- Re3Al in Cmcm, C substituting for Al, 1 in 6: r2SCAN meta-GGA a-axis lattice constant 2.851 angstrom, lattice constant b 10.56 angstrom, lattice parameter c 7.524 angstrom, average bond length at the dopant site (10 nearest neighbors) 2.538 angstrom, volume change per atom -3.526 %
- (111)-oriented antifluorite Mg2Pb surface, slab thickness = 15.9 Å: r2SCAN meta-GGA ionisation energy 3.33 eV
- AsGaInSb in No. 156: DFT-LDA a-axis lattice constant 4.252 angstrom, lattice parameter c 7.091 angstrom, density 5.701 g/cm^3, mean nearest-neighbour distance 2.585 angstrom, minimum interatomic distance 2.550 angstrom
- InGaSe2 in P-3m1, sheet, 4 layers: PBE+D3(BJ) ionisation energy 5.11 eV
- (100)-oriented Mo3W2 surface in No. 12, slab thickness = 7.0 Å: GGA-PBEsol surface energy per unit area 3.62 J/m2
- cubic diamond (C), (110) surface plane, d_slab = 7.5 Å, hydrogen termination: MACE-MPA-0 (machine-learned potential) surface energy referenced to the bulk and molecular H2 -1.629 J/m2
- GeO8Sn3 in No. 12, Sb(Sn) (site 1 of 2), 1 in every 12 substituted: GGA-PBE computed widest gap in the density of states around E_F 0.646 eV, computed HOMO-LUMO gap 0.000 eV
- D023 Al3Hf, Mo(Hf), 1 in every 10 substituted: r2SCAN meta-GGA a-axis lattice constant 3.959 angstrom, lattice parameter c 16.98 angstrom, average bond length at the dopant site (12 nearest neighbors) 2.831 angstrom, volume change per atom -1.256 %